{"compound": "rhombohedral NbPd2Au", "space_group": "R-3m, no. 166", "method": "GGA-PBEsol", "bulk modulus B0 [GPa]": 187}
{"compound": "monoclinic C7H10O5", "space_group": "P21, no. 4", "system": "at 3 GPa", "method": "r2SCAN+D3(BJ)", "calculated Eg^dir [eV]": 4.896}